First-principles data

At the rev-vdW-DF2 level, an ordered monolayer of the amine C4H11N (R-NH2 → RNH2*, R = butyl) on clean iridium (111) surface (grafting density 4.49 molecules/nm², 2 per simulation cell) (remark: this kind of calculation missed its lab check; such tilts were far too large) shows an average tail tilt angle from the surface normal of 35.5 degrees.